Simulation summary

formula  space group  method  result
Ba3Sb2  I-42d  r²SCAN+rVV10 shifted to the HSE06 gap  refractive index at 589 nm (E ⊥ c) 3.98; refractive index along the c axis at 589 nm 4.01
Ba(OH)2·H2O  Pmc2_1  r²SCAN+rVV10 shifted to the HSE06 gap  a-axis refractive index at 589 nm 1.70; index of refraction for b-polarized light (589 nm) 1.66; refractive index along the c axis at 589 nm 1.65
CaVO3  C2/c  r²SCAN+U shifted to the HSE06 gap  refractive index at 589 nm nearly normal to the bc plane 2.50; refractive index n for 589 nm light polarised at 3° to the c axis 2.82; index of refraction for b-polarized light (589 nm) 2.95
C21H28N2O6  P1  r²SCAN+rVV10 shifted to the HSE06 gap  RI at 589 nm (vibration direction 50° from a) 1.61; refractive index n at 36° from [010] (λ = 589 nm) 1.71; refractive index n for 589 nm light polarised at 33° to the c axis 1.93